formula; symmetry; system; expt.; functional; remark; result
PbSnSSe; R3m; (11-20) surface, 4.2 Å film; -; vdW-DF-cx; -; ionization potential 4.63 eV
LiBiBr4; C2/m; 2D slab, 2 layers; -; r2SCAN; -; ionization potential 7.24 eV
Te-I; -; -; a = 4.457, c = 5.927 Å (hexagonal); rev-vdW-DF2; -; "unit cell dimension a 4.395 Å; lattice parameter c 6.006 Å"
SiO2; -; (110) thin film, about 12 Å thick, with Se for the outermost O; -; PBE; -; ionization potential 6.56 eV
LiAlS2; R3m; (11-20) surface, 7.6 Å film; -; PBE+D3(BJ); -; ionization potential 6.23 eV
LiAgCl2; P4/mmm; -; -; PET-OMAD-S (machine-learned potential); without LO-TO splitting; highest optical phonon frequency at Γ 209 cm^-1
CoNiAs2; P-3m1; (11-20) surface, 3.6 Å film; -; PBEsol; -; DOS within ~0.2 eV of EF 0.506 states/eV per atom
SnSi5C6; P3m1; neutral C-site vacancy (VC) (site 3 of 6), 36-atom cell; -; r2SCAN; doubtful; "total spin moment per cell 0.408 Bohr magnetons; highest spin magnetic moment among all atomic sites 0.041 Bohr magnetons"